Calculated properties

bare germanium (001) wafer surface, 2×1 reconstructed, reaction B(CH3)3(g) → B(CH3)2* + CH3* (dissociative adsorption; the two halves go to the two atoms of one dimer) at whichever two nearby dimer atoms give the lowest path (bare Ge and bare Ge), A = 2.56 nm² per surface cell by RPBE//r2SCAN+rVV10 (remark: r2SCAN+rVV10 missed its lab check on barriers) -> E_a from the adsorbed state 0.79 eV, TS energy vs. separated reactants 1.04 eV, reverse barrier 1.33 eV, maximum uphill energy along the reaction pathway, from any state to any later one 1.04 eV
aqueous cleavage of the Si-Br bond of Si(SiH3)3-Br (a cluster model of silicon after a halogen's etch) by HO2⁻ (keeping its O-O bond), 3 additional explicit water molecules, 1 M etchant, associative mechanism by r2SCAN-D4/SMD//B3LYP-D4 (remark: this method missed its lab check; the change with temperature is unreliable; rough, as its top isn't a saddle) -> log10 of the per-bond transition state theory rate in s⁻¹ at 80 °C in 1 M etchant 8.7
amorphous In-Ga-Zn-O (In:Ga:Zn = 4:1:1), O atom (bonded to 3 In and 1 Ga; 3.62 Å from the defect) at an O vacancy (charge 0; the missing O was bonded to 3 In and 1 Zn; nearest metals In at 1.9 Å, In at 2.2 Å, Zn at 2.5 Å, In at 2.6 Å and Ga at 3.2 Å) by LAK on r2SCAN geometries (remark: such values missed their lab check; a learned potential made the glass) -> ¹⁷O quadrupolar coupling constant C_Q 2.44 MHz
bixbyite In2O3 (Ia-3), Se on O's site, net spin 1 μB at charge +1 and 0 μB at charge 0 by DD-r2SCAN (remark: one charge is never the lowest (negative U); such values missed their lab check) -> Franck–Condon energy E_FC in final charge state +1, from the ground-state geometry of initial charge state 0 0.96 eV, HR factor, q = +1, starting at the q = 0 geometry 42, effective phonon energy at charge +1, +1/0 configuration coordinate 19 meV, Franck–Condon energy E_FC in final charge state 0, from the ground-state geometry of initial charge state +1 1.36 eV, HR factor, q = 0, starting at the q = +1 geometry 54, effective phonon energy at charge 0, +1/0 configuration coordinate 22 meV
W/Cu(100) (single adatom, 3% biaxial compression) by RPBE (remark: not checked against measurements; the adatom is metastable, as it's lower once it enters or rearranges the surface; functionals disagree on its spin) -> adatom migration barrier for hopping in the most favorable direction 0.609 eV, E_a for exchange with a surface atom 0.540 eV
α-cristobalite SiO2(101) surface with 4.9 single silanol groups per nm², surface O atom (bonded to H and Si, and to Ga of the adsorbate; donating an H bond to O; 0.3 Å below the adsorbate-free surface's top heavy atom) beside intact adsorbed GaMe2Cl, adsorbed at an areal density of 0.61/nm² by r2SCAN ΔSCF on r2SCAN+rVV10 geometries (remark: its lab check passed, but had no case like this) -> BE(O 1s) relative to E_vac of the surface prior to adsorption (single-line experimental calibration) 539.13 eV, ΔBE(O 1s) vs. the substrate peak 1.16 eV, initial-state term of ΔE_B(O 1s) relative to the substrate line 1.11 eV, final-state contribution to the O 1s core-level shift relative to the substrate peak 0.05 eV
an extra Ar atom in amorphous Ru50Ta50, in one cell, at the highest saddle of the easiest endless path, with nearby atoms Ta 2.51, Ta 2.60, Ru 2.66, Ta 2.80, Ru 2.93, Ta 3.19 Å away, without zero-point energy by r2SCAN meta-GGA (remark: not checked against measurements; for H in metallic glasses such barriers are mostly above the measured ones; a learned potential made the glass) -> permeation barrier per Ar atom with respect to Ar gas 9.23 eV
reaction Al(CH3)Br* → AlBr* + CH3* on Al-terminated D0₂₃-ZrAl3(110) by r2SCAN+rVV10//rev-vdW-DF2 (remark: this method puts whole depositions too far uphill) -> energy of reaction with all species adsorbed separately 0.41 eV
c-Si, Zn on a lattice site adjacent to the Cr interstitial, charge 0, spin 2, about Cs symmetry, nucleus: Zn with 4 Si at 2.28 to 2.53 Å and 1 Cr at 2.45 Å, part of the defect, 2.45 Å from the atom with the most spin by PBEsol on HSE06 geometries -> zinc-67 nuclear quadrupole coupling constant (NQCC) -39.6 MHz, ∫(ρ↑ − ρ↓) dV over the atom's Voronoi cell 0.004 electrons
ferroelectric LiNbO3, Ag at the Nb position by DD-RSH-CAM (remark: less sure for a partly filled d or f shell; an unsure finite-size correction; the carriers may be the host's own; a charge may not be stable) -> (+6/+4) charge transition level above the VBM 1.29 eV, (+6/+4) charge transition level below the CBM 4.91 eV
h-BN (P63/mmc), Al at the B position adjacent to O at the N position, at the measured lattice, charge 0, spin 1/2, about Cs symmetry, nucleus: B with 3 N at 1.44 to 1.45 Å, 2.56 Å from the atom with the most spin, mean of 2 alike by HSE06 hybrid DFT (remark: in a test radical the isotropic part was over 25% off the all-electron value) -> smallest-magnitude principal value of the ¹¹B hyperfine tensor -0.54 MHz, intermediate-magnitude principal value of A(¹¹B) 1.59 MHz, largest-magnitude principal value of the ¹¹B hyperfine tensor -3.03 MHz, core-polarization contribution to the ¹¹B isotropic hyperfine coupling constant -1.82 MHz
HfZrO4 (Pc), N on O's site next to Y on Hf's site, polar orthorhombic phase, Hf and Zr in alternate (001) planes, charge +3, spin 1/2, on the O site with 2 Hf and 1 Zr at a mean 2.11 Å, about C1 symmetry, nucleus: O with 1 N at 1.33 Å, 2 Zr at 2.24 to 2.27 Å and 1 Hf at 2.70 Å, 1.33 Å from the atom with the most spin by r2SCAN on HSE06 geometries (remark: in a test radical the isotropic part was over 25% off the all-electron value) -> isotropic hyperfine interaction with the oxygen-17 nucleus -31.7 MHz, ¹⁷O anisotropic HFCC A_aniso (A∥ = A_iso + 2A_aniso) -37.5 MHz
adsorbate-free Pt(111), band of the symmetric Pt-O stretch of O bonded to three Pt (one mode per cell) at the reacting site after the step MoO2Cl2 → MoOCl2* + O*, in-plane cell area of 1.1 nm² by rev-vdW-DF2 (remark: not checked against measurements; the product may have lower forms) -> infrared intensity per cell for polarization perpendicular to the surface 1.3 km/mol
amorphous In-Ga-Zn-O (In:Ga:Zn = 1:3:6), Zn atom (bonded to 4 O; 3.47 Å from the defect) at interstitial H (charge -1; as a hydroxyl; nearest metals Zn at 2.5 Å, Ga at 2.5 Å, Zn at 2.5 Å, Ga at 2.7 Å and Zn at 3.0 Å) by r2SCAN meta-GGA (remark: such values missed their lab check; a learned potential made the glass; metals trap two of the electrons, and in HSE06 such forms are almost never as stable as charge +1; includes a lasting rearrangement of the glass) -> C_Q (e²qQ/h) of ⁶⁷Zn 27.6 MHz, η_Q 0.86
CH3CH(CH3)CH3 adsorbate on Al/Cu-terminated θ-phase CuAl2(101) by rev-vdW-DF2 (remark: this method missed its lab check) -> adsorption energy ΔE_ads (exothermic negative) -0.34 eV, energy of formation from CH4(g) and H2(g) 1.55 eV
bcc Mo Σ5 (310)[001] symmetrical tilt grain boundary with Au impurity, solute concentration at the boundary of 1 atom/0.78 nm² by DFT (PBEsol) (remark: only its sign in r2SCAN was checked against measurements) -> Rice-Wang ΔW_sep per solute, most favorable free-surface site on either side of the fracture (< 0 embrittling) -1.49 eV
HfSSe on SnS2 with the S plane at the interface (S-Hf-Se upward), AbC BcA stacking, stacking written from the bottom layer up, anion sites capitalized, lattice mismatch fully accommodated by strain by DFT-LDA (remark: not checked against measurements) -> ΔE relative to AbC AbC stacking 24.10 meV per unit cell, vertical separation between the closest atomic planes of neighboring layers 2.936 Å, out-of-plane potential difference (top minus bottom, in vacuum) 63.5 mV, ω_shear (rigid layers) 12.2 cm⁻¹, ω_LBM (rigid layers) 31.1 cm⁻¹
Si0.5Ge0.5(100)(2×1) with two Cl per dimer (one on each atom), etch step (*GeCl)(*Si)2SiCl + Cl2(g) → (*Si)2SiCl2 + *GeCl2 (Cl2 breaking the Si-Ge dimer bond), initial d(Si–Cl) = 2.05 Å, d(Si–Si) = 2.34 and 2.36 Å, d(Si–Ge) = 2.47 Å at the reacting Si, 2.47 Å bond cleaved, 1.22 nm² supercell by r2SCAN+rVV10 (remark: one random arrangement of the alloy) -> μ_⊥(products adsorbed) − μ_⊥(initial surface) per cell, positive toward the vacuum 0.01 e Å
manganese-doped SnO2 (space group P42/mnm) with 4.17% of the tin substituted (1.1×10²¹ dopant atoms/cm³), neutral dopants in a periodic supercell, undoped r2SCAN lattice parameters, without SOC by LAK on r2SCAN geometries (remark: not checked against measurements; the conduction band edge is ill-defined) -> doping-induced shift of the lowest majority-spin CBM sublevel 0.034 eV, spectral weight of the lowest sublevel of the split conduction band edge (majority spin) 46 %, dopant-induced energy shift of the second-lowest level arising from conduction-band-edge splitting in the majority-spin channel 0.160 eV, w_2 of the split conduction band minimum (majority spin) 52 %
bilayer of SnSSe (S-Sn-Se from the bottom) on GaSe midway between AbbA BcA and AbbA CaB stacking, stacking written from the bottom layer up, anion sites capitalized, lattice mismatch fully accommodated by strain by DFT-LDA (remark: not checked against measurements) -> stacking energy relative to AbbA BcA 24.26 meV per unit cell, vertical separation between the closest atomic planes of neighboring layers 3.062 Å, out-of-plane potential difference (top minus bottom, in vacuum) 173.1 mV
aqueous cleavage of the Si-O bond of Si(CH3)2(OH)-OH (a cluster model of a low-k organosilicate) by OH⁻, 3 additional explicit water molecules, 1 M etchant, associative mechanism by LC-ωPBE-D3(BJ)/SMD//B3LYP-D4 (remark: this method missed its lab check) -> free energy of the pre-reaction complex with respect to the isolated reactants at 25 °C 6.9 kJ/mol, Gibbs free energy change at 25 °C from the separated reactants to transition state 1 (Si-O bond-forming step) 70.2 kJ/mol, Gibbs free energy of the intermediate (adduct) relative to the separated reactants at 25 °C 64.8 kJ/mol, Gibbs energy of the Si–O cleavage transition state (TS2) at 25 °C measured from the reactants at infinite separation 70.4 kJ/mol, ΔG(separated reactants → product complex) at 25 °C 2.8 kJ/mol
MgZnO2 (Pmc21) with Ce replacing 6.25% of the Zn atoms, i.e. 1.3×10²¹ Ce atoms per cm³, ordered alloy supercell, periodic charge-neutral doping, pristine r2SCAN lattice constants, SOC not included by HSE06 on r2SCAN geometries (remark: not checked against measurements) -> computed average majority-spin in-gap impurity band energy relative to the VBM 2.45 eV, computed lower edge of the majority-spin in-gap impurity band relative to the VBM 2.45 eV, computed upper edge of the majority-spin impurity band in the gap, measured from the valence band maximum 2.45 eV, electron occupancy of the in-gap impurity band in the majority-spin channel 100 %, Ce-projected weight of the in-gap impurity band (majority spin) 99 %, in-gap IB weight on the NN atoms of Ce (majority spin, ↑) 0.0 %
bare Ta(110) substrate, ordered monolayer of the thiol C12H23F3S (R-SH → RS* + ½ H2, R = 12,12,12-trifluorododecyl), coverage 4.35 molecules nm⁻², 1 per surface cell by rev-vdW-DF2 (remark: this kind of calculation missed its lab check; such changes were mostly too negative) -> work function shift ΔΦ on coating -1.12 eV
initially clean amorphous HfO2 in which O is replaced by 2 Cl, 0.8 per square nanometre, recoil ejection of HfCl from the surface, kick along the outward normal to the entire HfCl group with the ligands it shares with neighbours, 5 Hf–O and 1 Cl–Hf surface bonds, Hf 1.50 Å beneath the top atom, cell area 1.19 nm², 0 K by r2SCAN molecular dynamics (remark: not checked against measurements; it probably comes clear as an ion, and the cost of making it neutral is counted; it passes close to another atom; a learned potential made the glass; the threshold for a recoil of one of its atoms alone could be quite different) -> minimum recoil energy for the Hf to leave as HfClO2 20.3 eV